insertion of AlCl into the H3Si–Cl bond
functional: ωB97M-V (PySCF)
ΔE of reaction: -118.47 kJ mol⁻¹

O on Cr(110)
functional: the mean of r2SCAN and BEEF-vdW
O adsorption energy at 1/4 ML coverage: -4.53 eV
oxygen adsorption energy for the coverage step from 1/4 to 1/2 ML: -3.77 eV
differential Ead of O (θ from 1/2 to 1 ML): -2.82 eV
work function change at 1/4 ML: 0.06 eV
O–surface stretching frequency at 1/4 ML: 527 cm^-1
ΔE_swap of the top two layers with O adsorbed: 0.00 eV atom⁻¹

As for Si in plane 1 (site 1, with 3 Ti, 2 Ge and 1 Si as neighbours) at a contact of amorphous Ti0.62(Si,Ge)0.38 on Si0.5Ge0.5, sample 3
functional: HSE06 + spin-orbit coupling
E_seg (bulk → site): -1.43 eV
electron Schottky barrier shift ΔφBn: -0.118 eV

Σ9(221) grain boundary in Rh with H in hole 1 and S in hole 3 and H for its roomy atom and P for its tight atom
functional: r2SCAN (VASP, on a learned potential's structure, cutoff ev: 450, mesh ang: 32, semicore: True)
grain boundary segregation energy per defect: -0.75 eV

boron impurity occupying germanium site 3 in plane 3, surrounded by 2 Ge and 2 Si, at an amorphous Ti0.50(Si,Ge)0.50 contact on Si0.5Ge0.5 (sample 1)
functional: DFT-r2SCAN
change in volume relative to the undoped structure: -11.8 Å^3
residual energy after dopant removal: 0.00080 eV
magnitude of the volume change remaining once the dopant is removed: 0.088 Å^3

chemisorbed O on 1 ML of Rh on Ag-covered Au(111)
functional: the mean of r2SCAN and BEEF-vdW
O adsorption energy at 1/4 ML coverage: -3.04 eV
oxygen adsorption energy for the coverage step from 1/4 to 1/2 ML: -2.26 eV
ΔE_swap of the top two layers with O adsorbed: 0.83 eV atom⁻¹

As-on-Si substitution with 4 Ti and 4 Si neighbours in the film of the a-Ti0.33Si0.67-on-Si contact (site 12, sample 1)
functional: DFT-r2SCAN
change in volume relative to the undoped structure: 4.63 Å^3
residual energy after dopant removal: 0.00015 eV
magnitude of the volume change remaining once the dopant is removed: 0.10 Å^3

Se for Si in plane 2 (site 1, with 4 Si as neighbours) at a contact of amorphous Ti0.50Si0.50 on Si, sample 14
functional: r2SCAN (VASP, unrelaxed)
E_seg (bulk → site): -1.34 eV
electron Schottky barrier shift ΔφBn: -0.300 eV

oxygen on a monolayer of Ru on Os on Ru(0001) at -2.5% strain
functional: the mean of r2SCAN and BEEF-vdW
differential Ead of O (θ from 1/2 to 1 ML): -1.36 eV
ΔE_swap of the top two layers with O adsorbed: 0.15 eV atom⁻¹

oxygen adlayer formed by exposing Ti(0001) to 172 langmuirs of O2 at 400 K
functional: r2SCAN (VASP)
differential adsorption energy ΔE_diff of the last O adatoms: -4.74 eV
average adsorption energy per O atom: -5.82 eV

Σ7(123) grain boundary in Cu with substitutional C at the tight site
functional: DFT-r2SCAN
excess volume per unit area: 0.436 Å
specific GB resistivity γ: 0.521 fΩ m²

O–Si⁴⁺–O hop of Sb around site 105 (∠Si–O–Si = 144° and 167°) in a-SiO2 with one VO
functional: HSE06 (VASP, on relaxed structures, arrangements: 3)
reaction energy ΔE for the diffusion step: -0.620 eV